compound	symmetry	case	functional	volume [Å³ per atom]
orthorhombic ordered Cd$_{0.5}$Zn$_{0.5}$S$_{0.5}$Se$_{0.5}$	Pmm2, #25	under biaxial strain of +1.5% in the (100) plane	DFT-r2SCAN	24